A gain peak (mostly the N-H stretch of NH bonded to C and Hf) in the infrared difference spectrum (after less before, reacting groups only, field normal to the surface, 20 cm-1 line width) of the step OH* + aniline → NHPh* + H2O on hydroxylated monoclinic HfO2(-111), with 2.3 terminal OH and 2.3 bridging OH per nm² (1.3 nm² cell) was studied in r2SCAN+rVV10 (remark: such values missed their lab check in r2SCAN+rVV10; the product may have lower forms), where its ω$_{harm}$ equals 3490 cm-1.
Within r2SCAN+rVV10, the band of the antisymmetric Ge-H stretch of GeH3 bonded to Si (2 modes per cell) at the reacting site after the step GeH4(g) → GeH3* + H* (at an adatom and the nearest rest atom (bare Si and bare Si)) on clean Si(111)-2×2 with adatoms (1.5 nm² cell) (remark: the product may have lower forms) is found to have an intensity-weighted ⟨ν̃_harm⟩ of 2145 cm-1, an anharmonic frequency (Morse estimate) of 2067 cm-1 and a harmonic wavenumber after deuteration (H → D) of 1529 cm-1.
The band of the antisymmetric Hf-N stretch of N bonded to two C and Hf (mixed with the rock of CH3 bonded to C; skeletal bend at N bonded to two C and Hf; 2 modes per cell) at the reacting site after the step Hf(NEtMe)4 → Hf(NEtMe)3* + NEtMe* on bare α-quartz SiO2(0001), closed by siloxane bridges (1.4 nm² cell) was studied in r2SCAN+rVV10 (remark: such values missed their lab check in r2SCAN+rVV10; the product may have lower forms), where its intensity-weighted ⟨ν̃_harm⟩ equals 564 cm-1 and its harmonic wavenumber after deuteration (H → D) equals 489 cm-1.
Within HSE06 at r2SCAN's lattice, Fe on Ga's site next to S on N's site in wurtzite GaN [P63mc] (charge +1, C3v symmetry, local vibrational mode: the 2nd highest of 2, 2-fold degenerate, in a phonon gap) (remark: its lab check passed, but had no case like this) is found to have a harmonic vibrational wavenumber of 394 cm-1.
Within DFT-PBEsol, the band of the torsion of NH2 bonded to Mo (one mode per cell) at the reacting site after the step N-MoCl4* + NH3 → N-MoCl3(NH2)* + HCl (earlier: MoCl5 binds at N-H and loses Cl as HCl; one surface proton had also moved) on β-Si$_{3}$N$_{4}$(0001) with NH$_{2}$ and NH coverages of 6.0 and 6.0 nm⁻² (1.5 nm² cell) (remark: such values missed their lab check in r2SCAN+rVV10; the product may have lower forms; less sure, as it couples to atoms that were held) is found to have an ω$_{harm}$ of 522 cm-1.
Within r2SCAN+rVV10, a loss peak (mostly the Ge-H stretch of GeH bonded to three Ge) in the infrared difference spectrum (after less before, reacting groups only, field normal to the surface, 20 cm-1 line width) of the step PH3(g) → PH2* + H* (at two bonded surface atoms (bare Ge and bare Ge)) on otherwise H-terminated Ge(110) (1.4 nm² cell) (remark: the product may have lower forms) is found to have an ω$_{harm}$ of 2019 cm-1.
gaseous MoOS (name: oxosulfidomolybdenum) was studied in ωB97X-D3(BJ), where its harmonic vibrational frequency of mode 1 of 3 (ascending order) equals 227 cm-1, its harmonic vibrational frequency of mode 2 of 3 (ascending order) equals 580 cm-1 and its harmonic vibrational frequency of mode 3 of 3 (ascending order) equals 1045 cm-1.
Within RPBE at r2SCAN's lattice, N on O's site next to Si on Ga's site in InGaZnO4 [P2/m] (Ga and Zn ordered in rows, charge +2, C1 symmetry, local vibrational mode: the highest of 3, shared by the defect's N and Si) (remark: its lab check passed, but had no case like this) is found to have a harmonic vibrational wavenumber of 914 cm-1.
Within ωB97X-D3(BJ), gaseous MnOCl (name: chlorooxomanganese) is found to have a harmonic vibrational frequency of mode 1 of 4 (ascending order) of 79 cm-1, a harmonic vibrational frequency of mode 2 of 4 (ascending order) of 108 cm-1, a harmonic vibrational frequency of mode 3 of 4 (ascending order) of 392 cm-1 and a harmonic vibrational frequency of mode 4 of 4 (ascending order) of 607 cm-1.
gaseous ReS3⁺ (singlet, cation of: rhenium trisulfide) was studied in ωB97X-D3(BJ), where its harmonic vibrational frequency of mode 1 of 6 (ascending order) equals 195 cm-1, its harmonic vibrational frequency of mode 2 of 6 (ascending order) equals 211 cm-1, its harmonic vibrational frequency of mode 3 of 6 (ascending order) equals 212 cm-1, its harmonic vibrational frequency of mode 4 of 6 (ascending order) equals 584 cm-1, its harmonic vibrational frequency of mode 5 of 6 (ascending order) equals 584 cm-1 and its harmonic vibrational frequency of mode 6 of 6 (ascending order) equals 618 cm-1.
Within RPBE at r2SCAN's lattice, O on C's site next to interstitial H in 4H-SiC [P63mc] (4H polytype, charge -1, C1 symmetry, local vibrational mode: the 2nd highest of 4, a bend or wag of H across its bonds to Si and Si) is found to have a harmonic vibrational wavenumber of 1316 cm-1.
The band of the Al-F stretch of F bonded to Al (the lower in wavenumber of 2 such; 9 modes per cell) on fluorinated α-Al2O3(1-102), with 8.2 terminal F and 8.2 bridging F per nm² (1.2 nm² cell) was studied in DFT-PBEsol (remark: such values missed their lab check in r2SCAN+rVV10), where its intensity-weighted ⟨ν̃_harm⟩ equals 861 cm-1.